First-principles data

Calculations on a W-for-B substitution (W(B)) in zinc-blende BP (F-43m, No. 216) (q = -1) with PBEsol (remark: from a small supercell, whose images affect the defect strongly) yield a nearest-neighbor W–P distance (4 P atoms) of 2.22 Å and a W–P stretching force constant for the 4 nearest P neighbors of 20.7 eV/Å².